First-principles data

When AsNa₃Sb₂Sr₃ (space group P6̄2m) (under 6 GPa pressure) is calculated with LDA, the lowest zone-center optical phonon frequency (negative if imaginary) is 100.4 1/cm. We ran HISS on N₂NbY (space group P6₃/mmc) and found that its lowest zone-center optical phonon frequency (negative if imaginary) is 123.1 1/cm.